Compound & Symmetry & Case & Method & Result \\
\hline
Ce$_{2}$PdIn$_{8}$ & P4/mmm & +3% uniaxial deformation along [100] & DFT (r2SCAN) & net magnetization 0.2 μB/atom \\
HfTa2TiO8 & P2/m & at 7.5 GPa & AM05 & net magnetization 0.1 μB/atom \\
FeAlSi & C2/m & - & DFT (r2SCAN) & N(E) within ~0.2 eV of E$_{F}$ 0.717 states/eV per atom \\
Pd2NiSn & P4/nmm & - & hybrid DFT (HSE06) & wavenumber of the lowest-lying optical phonon at the Brillouin zone centre (negative if imaginary) 87.36 cm⁻¹ \\